DFT results

Formula	Symmetry	System	Method	Remark	Result
Ga1 Mo1 Te2	P1	-	r2SCAN+rVV10	-	average volume per atom 30.3 Å³ per atom
(211) Cu1 F6 K1 Ni1 surface	P4/nmm	-	r2SCAN+U	-	surface energy per unit area 0.73 J m-2
Hf1 N2 Ti1	R-3m	-	r²SCAN	-	G-modulus 178.2 GPa; Young's modulus E 439 GPa
(110) Co1 Fe7 Rh6 surface	P4/mmm	-	r²SCAN	-	E_vac − E_F 4.80 eV
Co2 Ge2 Mo1 Ti1	I-42d	-	r2SCAN+rVV10	-	mass density 7.83 g/cc; energy above the convex hull of competing phases -31 meV per atom; atomization energy per atom 5.28 eV/atom
AgZn2AlTe4	I-42m	-	r2SCAN+rVV10	-	computed band-gap energy 1.62 eV
Al3 N4 Y1	P3m1	-	r²SCAN	-	average volume per atom 11.7 Å³ per atom
Au4 Cu3 Ni2	I4/mmm	-	r²SCAN	-	E_form 0.01 eV/atom
FeTaO4 (iron orthotantalate)	P2/c	-	r2SCAN+U+rVV10	-	computed band-gap energy 2.89 eV
Fe1 Mo1 O6 Y2	P2_1/c	-	r2SCAN+U	-	E_form -2.89 eV/atom
Bi2 Cr1 S4	C2/m	-	r2SCAN+rVV10	-	average volume per atom 22.8 Å³ per atom
N7 Nb1 Si4	F-43m	-	r²SCAN	-	net magnetization 0.00 μB/atom
Be8 C3 Mg1 N2	P-3m1	-	diffusion Monte Carlo on cohesion (with LDA's fixed nodes, against r2SCAN+rVV10)	-	diffusion Monte Carlo correction to the cohesive energy -0.36 eV/atom
Mg3SbN	P63/mmc	-	r²SCAN	-	largest local moment 0.16 μB; spontaneous magnetization 0.02 T; abs((N_↑ − N_↓)/(N_↑ + N_↓)) at E_F 43 %
Bi1 H2 O5 Ru1	Cc	-	r²SCAN	-	mass density 6.70 g/cc; atomization energy per atom 4.14 eV/atom
Bi1 In2 O6 Y1	P2_1/m	-	r2SCAN+rVV10	-	mass density 7.84 g/cc; atomization energy per atom 5.17 eV/atom
Mn4OsIr2Ga	I-4m2	-	r²SCAN	-	bulk modulus B_0 182 GPa
Cu4 O8 V3	R3	-	r2SCAN+U	-	m_net per magnetic atom (spins free to rotate) 1.00 μB
Ni2HfO5	Pnnm	-	r2SCAN+U	-	average volume per atom 9.5 Å³ per atom
Fe2 O6 Sc1 V1	R3	start: HSE06	spin-polarised G₀W₀@HSE06 (with r2SCAN+U's spin-orbit coupling added)	-	E_g (HSE06+G0W0+SOC) 2.21 eV; splitting between majority- and minority-spin CBMs (HSE06-based G0W0, SOC included) 1.89 eV; energy of the lowest unoccupied d state above the CBM (G0W0 on HSE06, with SOC) 0.00 eV
In1 La2 Ni1 O6	Pmn2_1	-	r2SCAN+U	the magnetic order is undecided	net magnetization 0.10 μB/atom
Bi2 Ga1 Ge1	P3m1	-	r2SCAN+rVV10	-	net magnetization 0.00 μB/atom
SrCaScO3Cl	P4/nmm	-	HSE06	-	computed band-gap energy 5.62 eV
O5 Ru1 W1	Cc	-	r2SCAN+rVV10	-	E_form -1.82 eV/atom